DFT results

Within PBE0-D3(BJ)//ωB97X-D3(BJ), the gas-phase dissociative ionization e⁻ + AlEtCl2 → AlCl2 + C2H5⁺ + 2 e⁻ (remark: not checked against measurements) is found to have a thermochemical threshold at 0 K of 11.34 eV.
the CrO2(OH)⁺ + OH + 2e⁻ channel in electron ionization of gas-phase CrO2(OH)2 was studied in B2GP-PLYP-D3(BJ)//ωB97X-D3(BJ) (remark: not checked against measurements), where its thermochemical threshold at 0 K equals 13.37 eV.
the DEA reaction of an isolated Ag(PF3) molecule yielding Ag⁻ and neutral PF3 was studied in B2GP-PLYP-D3(BJ)//ωB97X-D3(BJ) (remark: not checked against measurements), where its thermochemical threshold at 0 K equals -1.05 eV.
Within r²SCAN-D4//ωB97X-D3(BJ), the gas-phase dissociative electron attachment e⁻ + Te(OH)(OEt) → Te(OH) + OEt⁻ (remark: not checked against measurements) is found to have a thermochemical threshold at 0 K of 0.68 eV.